Simulation summary

Q: What does r²SCAN ΔSCF on r²SCAN+rVV10 geometries give for a surface Al atom (bonded to 4 O, and to N of the adsorbate; 1.7 Å below the adsorbate-free surface's top heavy atom) beside intact adsorbed ZrCp(NMe2)3 on amorphous Al2O3 with 7.2 OH per nm² (coverage 0.45 per nm²) (remark: its lab check passed, but had no case like this; one small patch, and a learned potential made the glass; the surface is metastable, as it has a lower form; at best metastable, as a reacted form is lower; a bond of the surface opens)?
A: The Al 2p3/2 binding energy shift relative to the substrate peak is 0.30 eV, the initial-state contribution to the substrate-referenced aluminum 2p3/2 binding-energy shift is 0.37 eV and the Al 2p3/2 core-level shift from the substrate line (final-state part only) is -0.07 eV.

Q: What does HSE06 ΔSCF on r²SCAN+rVV10 geometries give for an Al atom (bonded to 2 C, and to N of the surface) of intact adsorbed AlEt3 on clean AlN(10-10) (areal coverage of 1.08 per square nanometer) (remark: its lab check passed, but had no case like this; partly dissociated, with a bond stretched by over 18%; at best metastable, as a reacted form is lower)?
A: The Al 2p3/2 binding energy shift relative to the substrate peak is 0.69 eV.